Simulation summary

DFT-r2SCAN run on As-vacancy–2H complex near the Al₂O₃/In₀.₅Ga₀.₅As(001) interface, In₀.₅Ga₀.₅As cation-terminated, In₀.₅Ga₀.₅As side, 2.0 Å from interface 1, i.e. the upper (001) face of In₀.₅Ga₀.₅As with cation termination meeting Al₂O₃ (remark: one site in one model; the passivant doesn't stay bonded at the defect; includes a wider rearrangement of the stack; its depth differs with its charge; not checked against measurements) finished: total energy gain from adding 2 free H atoms, charge state +3 throughout = 5.55 eV, total energy gain from adding 2 free H atoms, charge state +2 throughout = 5.32 eV